Computed values

- monoclinic hafnium(IV) oxide [P2_1/c], In-on-Hf substitution neighboring interstitial Li (In(Hf)–Li(i)), defect charge +1, electron spin 1/2, point symmetry ~C1: HSE net unpaired spin on all hafnium atoms combined -0.04 electrons, net unpaired spin on all indium atoms combined 0.00 electrons, net unpaired spin on all lithium atoms combined 0.00 electrons, net unpaired spin on all oxygen atoms combined 1.04 electrons